Task: estimate the hybrid DFT (HSE06) result for Fe on Hf's site in monoclinic HfO2 (space group P21/c) (charge -1, spin 5/2, about C1 symmetry, nucleus: O with 1 Fe at 1.97 Å and 2 Hf at 2.05 to 2.11 Å, 1.97 Å from the atom with the most spin).
Answer: ¹⁷O hyperfine coupling (Axx + Ayy + Azz)/3 -13.5 MHz, electron–nuclear dipolar coupling constant T for ¹⁷O (A∥ = A_iso + 2T) -2.46 MHz, ¹⁷O NQCC -2.18 MHz, asymmetry parameter of the electric-field-gradient (EFG) tensor 0.35, Voronoi spin population of the atom 0.138 electrons and integrated s spin density inside the atomic PAW sphere 0.008 electrons

Task: estimate the DD-PBE0 on HSE06 geometries result for Cᵢ in α-quartz silica (space group #154) (charge -1, spin 1/2, about C1 symmetry, nucleus: O with 2 Si at 1.60 to 1.63 Å, 2.83 Å from the atom with the most spin).
Answer: ¹⁷O hyperfine coupling (Axx + Ayy + Azz)/3 -10.8 MHz, electron–nuclear dipolar coupling constant T for ¹⁷O (A∥ = A_iso + 2T) -1.89 MHz, ¹⁷O NQCC -5.11 MHz and Voronoi spin population of the atom 0.013 electrons